DFT results

Within DFT-r2SCAN, ZnO (P63mc) with Ti on 6.25% of the Zn sites (2.6×10²¹ cm⁻³) (periodic array of neutral dopants, at the undoped r2SCAN lattice, site symmetry m, no spin-orbit coupling) (remark: the same calculation in HSE06 missed its lab check; another form is close in energy, and other methods may prefer it) is found to have a Burstein–Moss shift of the undoped host at the same electron concentration in the rigid-band approximation of 1.998 eV, a m*_opt (undoped host, rigid bands, same electron concentration) of 0.584 m0 and an unscreened intraband plasma energy ħω_p of the dopant-free host with the Fermi level rigidly shifted to the same electron density of 2.50 eV.
Within TASK on r2SCAN geometries, MgZnO2 (Pmc2₁) containing 6.6×10²⁰ cm⁻³ In dopants on Mg sites (In occupancy of 3.12% of the Mg sites) (ordered alloy, neutral dopants in a periodic supercell, undoped r2SCAN lattice parameters, without SOC) (remark: the same calculation in HSE06 missed its lab check) is found to have a Burstein–Moss shift of the undoped host at the same electron concentration in the rigid-band approximation of 0.695 eV, a m*_opt (undoped host, rigid bands, same electron concentration) of 0.459 m0 and an unscreened intraband plasma energy ħω_p of the dopant-free host with the Fermi level rigidly shifted to the same electron density of 1.41 eV.
Within HSE06 on r2SCAN geometries, InGaZnO4:Y (R3m, 11.1% substitution on the Zn site, [Y] = 1.4×10²¹ cm⁻³) (crystal with separate Ga and Zn layers, neutral dopants in a periodic supercell, undoped r2SCAN lattice parameters, without SOC) (remark: this method missed its lab check) is found to have a Burstein–Moss shift of the undoped host at the same electron concentration in the rigid-band approximation of 1.341 eV, a m*_opt (undoped host, rigid bands, same electron concentration) of 0.455 m0 and an unscreened intraband plasma energy ħω_p of the dopant-free host with the Fermi level rigidly shifted to the same electron density of 2.03 eV.
MgZnO2 (Pmc2₁) containing 6.6×10²⁰ cm⁻³ Cl dopants on O sites (Cl occupancy of 1.56% of the O sites) (ordered alloy, periodic array of neutral dopants, site beside 2 Mg and 2 Zn, at the undoped r2SCAN lattice, site symmetry m, no spin-orbit coupling) was studied in LAK on r2SCAN geometries (remark: the same calculation in HSE06 missed its lab check; another form is close in energy, and other methods may prefer it), where its Burstein–Moss shift of the undoped host at the same electron concentration in the rigid-band approximation equals 0.746 eV, its m*_opt (undoped host, rigid bands, same electron concentration) equals 0.441 m0 and its unscreened intraband plasma energy ħω_p of the dopant-free host with the Fermi level rigidly shifted to the same electron density equals 1.44 eV.
Within LAK on r2SCAN geometries, Al-substituted cubic ZnS (F-43m) ([Al] = 1.6×10²¹ cm⁻³, 6.25% of Zn sites) (neutral dopants in a periodic supercell, undoped r2SCAN lattice parameters, without SOC) (remark: the same calculation in HSE06 missed its lab check; the sampled k-points may miss some valleys) is found to have an increase in the absorption threshold energy on adding the same number of electrons to the undoped host in jellium of 1.224 eV, an electron optical effective mass (undoped host, same electron concentration, jellium background) of 0.520 m0 and a bare plasma frequency ωp of the dopant-free host with equally many electrons in jellium of 2.06 eV.
Within HSE06 on r2SCAN geometries, Si-doped InN (P63mc, 6.25% of In sites substituted, 2.0×10²¹ cm⁻³) (neutral dopants in a periodic supercell, undoped r2SCAN lattice parameters, without SOC) (remark: this method missed its lab check) is found to have a Burstein–Moss shift of the undoped host at the same electron concentration in the rigid-band approximation of 2.386 eV, a m*_opt (undoped host, rigid bands, same electron concentration) of 0.522 m0 and an unscreened intraband plasma energy ħω_p of the dopant-free host with the Fermi level rigidly shifted to the same electron density of 2.30 eV.
Within TASK on r2SCAN geometries, Ge (Fd-3m) doped with 0.781 at.% substitutional Zn (3.4×10²⁰ cm⁻³) (regularly spaced neutral dopants, constrained to the pristine r2SCAN cell, no SO coupling, CBM assigned to the L point) (remark: the same calculation in HSE06 missed its lab check) is found to have an absorption-edge upshift ΔE (undoped host + jellium, same hole concentration p) of 0.668 eV, a m*_opt (undoped host + jellium, same hole concentration) of 0.268 m0 and a ħω_p (unscreened, undoped host with jellium background, equal hole density) of 1.87 eV.
Within HSE06 on r2SCAN geometries, substitutionally Br-doped w-CdSe (P6_3mc), Br on 6.25% of the Se sites, 1.1×10²¹ cm⁻³ (non-SOC calculation, ordered array of charge-neutral dopants, undoped r2SCAN+rVV10 cell parameters) (remark: this method missed its lab check) is found to have a Burstein–Moss shift of the undoped host at the same electron concentration in the rigid-band approximation of 1.606 eV, a m*_opt (undoped host, rigid bands, same electron concentration) of 0.443 m0 and an unscreened intraband plasma energy ħω_p of the dopant-free host with the Fermi level rigidly shifted to the same electron density of 1.85 eV.
MgZnO2 (Pmc2₁) containing 6.6×10²⁰ cm⁻³ Si dopants on Zn sites (Si occupancy of 3.12% of the Zn sites) (ordered alloy, neutral dopants in a periodic supercell, undoped r2SCAN lattice parameters, without SOC) was studied in DFT-r2SCAN (remark: the same calculation in HSE06 missed its lab check), where its Burstein–Moss shift of the undoped host at the same electron concentration in the rigid-band approximation equals 1.109 eV, its m*_opt (undoped host, rigid bands, same electron concentration) equals 0.506 m0 and its unscreened intraband plasma energy ħω_p of the dopant-free host with the Fermi level rigidly shifted to the same electron density equals 1.90 eV.
Zn-site-doped InGaZnO4 (R3m, Hf/(Hf + Zn) = 4 at.%, N_Hf = 4.9×10²⁰ cm⁻³) (crystal with separate Ga and Zn layers, neutral dopants in a periodic supercell, undoped r2SCAN lattice parameters, without SOC) was studied in TASK on r2SCAN geometries (remark: the same calculation in HSE06 missed its lab check), where its Burstein–Moss shift of the undoped host at the same electron concentration in the rigid-band approximation equals 1.058 eV, its m*_opt (undoped host, rigid bands, same electron concentration) equals 0.424 m0 and its unscreened intraband plasma energy ħω_p of the dopant-free host with the Fermi level rigidly shifted to the same electron density equals 1.79 eV.
GaAlAs2 (space group P-4m2) with 12.5% of the Ga atoms replaced by Si (1.4×10²¹ cm⁻³) (ordered alloy, neutral dopants in a periodic supercell, undoped r2SCAN lattice parameters, without SOC) was studied in HSE06 on r2SCAN geometries (remark: this method missed its lab check; the sampled k-points may miss some valleys), where its increase in the absorption threshold energy on adding the same number of electrons to the undoped host in jellium equals 0.457 eV, its electron optical effective mass (undoped host, same electron concentration, jellium background) equals 0.354 m0 and its bare plasma frequency ωp of the dopant-free host with equally many electrons in jellium equals 2.31 eV.
the F-43m InSb host with tin incorporated at 3.12% of the antimony lattice positions (4.5×10²⁰ cm⁻³) (non-SOC calculation, ordered array of charge-neutral dopants, undoped r2SCAN+rVV10 cell parameters) was studied in HSE06 on r2SCAN geometries (remark: this method missed its lab check), where its absorption-edge blueshift equals 0.355 eV, its m*_opt (holes) equals 0.365 m0 and its ωp (unscreened) equals 1.30 eV.
crystalline GaSb (F-43m) containing 6.25 Be_Ga impurities per hundred Ga sites (1.1×10²¹ cm⁻³) (non-SOC calculation, ordered array of charge-neutral dopants, undoped r2SCAN+rVV10 cell parameters) was studied in HSE06 on r2SCAN geometries (remark: this method missed its lab check), where its ΔEBM (pristine host, rigid-band model, equal hole density) equals 0.694 eV, its conductivity effective mass of the undoped host with the same number of holes in the rigid-band model equals 0.349 m0 and its unscreened free-carrier plasma energy from rigid emptying of the undoped host's valence bands to the same hole concentration equals 2.08 eV.
Within LAK on r2SCAN geometries, the F-43m CdTe host with phosphorus incorporated at 6.25% of the tellurium lattice positions (9.0×10²⁰ cm⁻³) (non-SOC calculation, ordered array of charge-neutral dopants, undoped r2SCAN+rVV10 cell parameters) (remark: the same calculation in HSE06 missed its lab check) is found to have a ΔEBM (pristine host, rigid-band model, equal hole density) of 0.373 eV, a conductivity effective mass of the undoped host with the same number of holes in the rigid-band model of 0.643 m0 and an unscreened free-carrier plasma energy from rigid emptying of the undoped host's valence bands to the same hole concentration of 1.39 eV.
Within LAK on r2SCAN geometries, Ga-doped wurtzite CdSe (P6₃mc) with Ga on 2.78% of the Cd sites (4.9×10²⁰ cm⁻³) (non-SOC calculation, ordered array of charge-neutral dopants, undoped r2SCAN+rVV10 cell parameters) (remark: the same calculation in HSE06 missed its lab check) is found to have a Burstein–Moss shift of the undoped host at the same electron concentration in the rigid-band approximation of 1.159 eV, a m*_opt (undoped host, rigid bands, same electron concentration) of 0.337 m0 and an unscreened intraband plasma energy ħω_p of the dopant-free host with the Fermi level rigidly shifted to the same electron density of 1.41 eV.
Within DFT-r2SCAN, GaAs (F-43m) with Hg on 1.56% of the Ga sites (3.4×10²⁰ cm⁻³) (periodic array of neutral dopants, at the undoped r2SCAN lattice, no spin-orbit coupling) (remark: the same calculation in HSE06 missed its lab check) is found to have an absorption-edge blueshift of 0.192 eV, a m*_opt (holes) of 0.430 m0 and an ωp (unscreened) of 1.05 eV.
Within LAK on r2SCAN geometries, the F-43m InAs host with zirconium incorporated at 3.12% of the indium lattice positions (5.6×10²⁰ cm⁻³) (periodic array of neutral dopants, at the undoped r2SCAN+rVV10 lattice, site symmetry 222, no spin-orbit coupling) (remark: the same calculation in HSE06 missed its lab check; another form is close in energy, and other methods may prefer it; dopant states pin the Fermi level, so the carrier count is an estimate) is found to have a Burstein–Moss shift of the undoped host at the same electron concentration in the rigid-band approximation of 0.376 eV, a m*_opt (undoped host, rigid bands, same electron concentration) of 0.0999 m0 and an unscreened intraband plasma energy ħω_p of the dopant-free host with the Fermi level rigidly shifted to the same electron density of 0.480 eV.
ZnTe (F-43m) with Na on 1.56% of the Zn sites (2.8×10²⁰ cm⁻³) (periodic array of neutral dopants, at the undoped r2SCAN+rVV10 lattice, no spin-orbit coupling) was studied in DFT-r2SCAN (remark: the same calculation in HSE06 missed its lab check), where its ΔEBM (pristine host, rigid-band model, equal hole density) equals 0.198 eV, its conductivity effective mass of the undoped host with the same number of holes in the rigid-band model equals 0.509 m0 and its unscreened free-carrier plasma energy from rigid emptying of the undoped host's valence bands to the same hole concentration equals 0.868 eV.
Within TASK on r2SCAN geometries, the F-43m CdTe host with bromine incorporated at 6.25% of the tellurium lattice positions (9.0×10²⁰ cm⁻³) (non-SOC calculation, ordered array of charge-neutral dopants, undoped r2SCAN+rVV10 cell parameters) (remark: the same calculation in HSE06 missed its lab check; the sampled k-points may miss some valleys) is found to have an increase in the absorption threshold energy on adding the same number of electrons to the undoped host in jellium of 1.104 eV, an electron optical effective mass (undoped host, same electron concentration, jellium background) of 0.416 m0 and a bare plasma frequency ωp of the dopant-free host with equally many electrons in jellium of 1.73 eV.
As_Se-substituted γ-InSe (R3m) at an As fraction of 3.12% on the Se site, 5.3×10²⁰ cm⁻³ (bulk layered material, dopants in the neutral charge state, periodically repeated, on the site beside 3 In below the midplane of its layer (along z), pristine-host r2SCAN+rVV10 cell, 3m point symmetry, without SOC) was studied in HSE06 on r2SCAN+rVV10 geometries (remark: this method missed its lab check; another form is close in energy, and other methods may prefer it), where its ΔEBM (pristine host, rigid-band model, equal hole density) equals 0.624 eV, its conductivity effective mass of the undoped host with the same number of holes in the rigid-band model equals 0.529 m0 and its unscreened free-carrier plasma energy from rigid emptying of the undoped host's valence bands to the same hole concentration equals 1.18 eV.
Within TASK on r2SCAN+rVV10 geometries, P_Se-substituted γ-InSe (R3m) at an P fraction of 2% on the Se site, 3.4×10²⁰ cm⁻³ (bulk layered material, dopants in the neutral charge state, periodically repeated, on the site beside 3 In below the midplane of its layer (along z), pristine-host r2SCAN+rVV10 cell, 3m point symmetry, without SOC) (remark: the same calculation in HSE06 missed its lab check; another form is close in energy, and other methods may prefer it) is found to have an absorption-edge blueshift of 0.366 eV.
crystalline ZnTe (F-43m) containing 6.25 I_Te impurities per hundred Te sites (1.1×10²¹ cm⁻³) (non-SOC calculation, ordered array of charge-neutral dopants, undoped r2SCAN+rVV10 cell parameters) was studied in HSE06 on r2SCAN geometries (remark: this method missed its lab check; the sampled k-points may miss some valleys), where its increase in the absorption threshold energy on adding the same number of electrons to the undoped host in jellium equals 0.785 eV, its electron optical effective mass (undoped host, same electron concentration, jellium background) equals 0.275 m0 and its bare plasma frequency ωp of the dopant-free host with equally many electrons in jellium equals 2.36 eV.
MgZnO2 (Pmc2₁) containing 6.6×10²⁰ cm⁻³ Mo dopants on Zn sites (Mo occupancy of 3.12% of the Zn sites) (ordered alloy, periodic array of neutral dopants, at the undoped r2SCAN lattice, site symmetry 1, no spin-orbit coupling) was studied in LAK on r2SCAN geometries (remark: the same calculation in HSE06 missed its lab check; another form is close in energy, and other methods may prefer it), where its Burstein–Moss shift of the undoped host at the same electron concentration in the rigid-band approximation equals 0.746 eV, its m*_opt (undoped host, rigid bands, same electron concentration) equals 0.441 m0 and its unscreened intraband plasma energy ħω_p of the dopant-free host with the Fermi level rigidly shifted to the same electron density equals 1.44 eV.
Within LAK on r2SCAN+rVV10 geometries, γ-InSe (R3m) with P on 3.12% of the Se sites (5.3×10²⁰ cm⁻³) (bulk layered crystal, periodic array of neutral dopants, site beside 3 In (in its layer's lower half, along z), at the undoped r2SCAN+rVV10 lattice, site symmetry 3m, no spin-orbit coupling) (remark: the same calculation in HSE06 missed its lab check; another form is close in energy, and other methods may prefer it) is found to have a ΔEBM (pristine host, rigid-band model, equal hole density) of 0.598 eV, a conductivity effective mass of the undoped host with the same number of holes in the rigid-band model of 0.560 m0 and an unscreened free-carrier plasma energy from rigid emptying of the undoped host's valence bands to the same hole concentration of 1.14 eV.